Computed values

1. monoclinic NiPtCd2Al8 (P2/m): DFT (PBEsol) energy of formation -0.24 eV per atom
2. rutile NiF2 (P4_2/mnm), point defect H(i)^{0}, 24-atom cell, F-rich: DFT (PBEsol) defect formation energy 1.09 eV
3. orthorhombic Mo3ReS8 (Pmm2): r2SCAN+D3(BJ) density of states within about 0.4 eV of the Fermi level 0.257 states/eV per atom
4. AlIn3P4 (P-43m): PET-OMat-S (machine-learned potential) volume 24.9 Å³ per atom
5. cubic MgZnIn4O8 (F-43m): AM05 volume 13.1 Å³ per atom
6. monoclinic Bi2Sb6Se5STe6 (Pm): DFT-LDA volume 28.6 Å³ per atom
7. rhombohedral Li2ZrMoO6 (R3): MACE-MPA-0 (machine-learned potential) volume 11.3 Å³ per atom
8. trigonal Sn2S3Se (P3m1), under -1% of biaxial strain in the (0001) plane: DFT-LDA theoretical widest gap near the Fermi level 0.706 eV, theoretical gap between filled and empty levels 0.706 eV